Simulation summary

Bi₃O₃(OH)F₂ (P1) (no spin) was studied in r2SCAN, where its formation energy from the elements equals -1.6 eV atom⁻¹.
Cs₂MnBrCl₄ (P4/mmm) was studied in r²SCAN+U, where its magnetic moment per atom equals 0.0 μB/atom.